Task: estimate the PBEsol at r²SCAN's lattice result for an oxygen interstitial (O_{i}) in 4H-silicon carbide (P6_3mc, No. 186) (4H structure, net charge -2, C3v-symmetric geometry) (remark: further local modes may be missing).
Answer: average distance between the defect O atom and 4 neighboring Si atoms 1.794 angstrom